DFT results

- gallium arsenide (GaAs) (F-43m), ordered alloy with antimony at a site fraction x = 1/4 on the arsenic sublattice, neutral Ga4As3Sb supercell, space group P-43m, (111)[11-2] shear, all other stress components relaxed: r2SCAN meta-GGA (remark: on a coarse k-mesh that may miss the band edges) band gap at the r2SCAN peak stress (highest occupied to lowest unoccupied level, zero if the solute adds carriers) 0.00 eV
- tungsten diselenide (WSe2) (P63/mmc), 2H polytype, pure shear stress on the (0001) plane in the [1-100] direction: r2SCAN+rVV10 (remark: on a k-mesh that may miss the band edges) computed band gap at 5.2% shear strain 1.16 eV, computed band gap at 6.1% shear strain 1.16 eV, computed band gap at 7% shear strain 1.17 eV, computed band gap at 10.5% shear strain 1.18 eV
- zinc oxide (ZnO) (P63mc), cleavage along the (0001) plane, wurtzite, cleavage between layers spaced by 1.98 Å, complementary Zn- and O-terminated faces: r2SCAN meta-GGA (remark: on a k-mesh that may miss the band edges) computed bandgap at a rigid opening displacement of 1.4 Å 0.00 eV, computed bandgap at a rigid opening displacement of 1.9 Å 0.00 eV, computed bandgap at a rigid opening displacement of 2.6 Å 0.00 eV, computed bandgap at a rigid opening displacement of 3.6 Å 0.00 eV